{"formula": "amorphous Ga-Zn mixed oxide with a molar Ga-to-Zn ratio of 1:1", "case": "Zn atom (bonded to 4 O at 1.93 to 2.14 Å), pristine, quenched model 2", "xc": "HSE06 on r²SCAN geometries", "remark": "such values missed their lab check; a learned potential made the glass", "quadrupole coupling C_Q of ⁶⁷Zn [MHz]": 24.5}
{"formula": "Ti(CH3)Br3* → TiBr3* + CH3* on Al-terminated γ-TiAl(110)", "xc": "RPBE//rev-vdW-DF2", "remark": "this method puts whole depositions too far uphill; may include the slab's own magnetism", "reaction energy (each species adsorbed separately) [eV]": 0.06}